Computed values

At the DFT (PBEsol) level, a (0 0 1)-oriented Ti2GeSi3 surface [P2/c] (8.6 Å thick film) shows a mean distance to the nearest neighbour of 2.514 Å, a distance between the film's outermost nuclei of 6.930 Å and a shortest distance between two atoms of 2.451 Å.
At the DFT (PBEsol) level, a (0 1 0)-oriented GeSi4C surface [Cm] (7.1 Å thick film) shows a mean distance to the nearest neighbour of 2.022 Å, a distance between the film's outermost nuclei of 5.969 Å and a shortest distance between two atoms of 1.797 Å.
According to DFT (PBEsol), the (0 0 1) facet of cattierite (CoS2) (5.4 Å thick film) has a mean distance to the nearest neighbour of 2.171 Å, a distance between the film's outermost nuclei of 3.974 Å and a shortest distance between two atoms of 2.158 Å.
According to DFT (PBEsol), the (101) surface of Zr2Fe [I4/mcm] (8.3 Å film) has a mean distance to the nearest neighbour of 2.511 Å, a distance between the film's outermost nuclei of 6.776 Å and a shortest distance between two atoms of 2.455 Å.
At the DFT (PBE) level, the (0 0 1) facet of cerussite (PbCO3) [Pnma] (4.3 Å thick film) shows a mean distance to the nearest neighbour of 1.526 Å, a distance between the film's outermost nuclei of 3.685 Å and a shortest distance between two atoms of 1.278 Å.
According to DFT (PBE), the (110) surface of Li3In [Fm-3m] (4.7 Å film) has a mean distance to the nearest neighbour of 2.869 Å, a distance between the film's outermost nuclei of 3.146 Å and a shortest distance between two atoms of 2.862 Å.
At the DFT (PBEsol) level, the (11-20) surface of InGa2Al2As5 [R3m] (8.1 Å film) shows a mean distance to the nearest neighbour of 2.463 Å, a distance between the film's outermost nuclei of 7.147 Å and a shortest distance between two atoms of 2.434 Å.
At the DFT (r2SCAN) level, a (1 0 0)-oriented SnGeO4 surface [P-42_1m] (9.2 Å thick film) shows a mean distance to the nearest neighbour of 1.892 Å, a distance between the film's outermost nuclei of 8.999 Å and a shortest distance between two atoms of 1.800 Å.
At the DFT (PBE) level, a (10-11)-oriented ε-In2S3 surface (8.2 Å thick film) shows a mean distance to the nearest neighbour of 2.567 Å, a distance between the film's outermost nuclei of 5.992 Å and a shortest distance between two atoms of 2.538 Å.
According to DFT (PBE), a (11-20)-oriented InGaPAs surface [P3m1] (4.1 Å thick film) has a mean distance to the nearest neighbour of 2.400 Å, a distance between the film's outermost nuclei of 2.541 Å and a shortest distance between two atoms of 2.331 Å.
At the PBE+D3(BJ) level, a sheet of 2H-TaS2 [P63/mmc] (4 layers) shows a mean distance to the nearest neighbour of 2.468 Å, a height between the outermost atoms of 21.20 Å and a mean spacing of the layers of 6.019 Å.
According to DFT (PBE), a (0 0 1)-oriented WMo2 surface [Fmmm] (13.5 Å thick film) has a mean distance to the nearest neighbour of 2.694 Å, a distance between the film's outermost nuclei of 11.05 Å and a shortest distance between two atoms of 2.669 Å.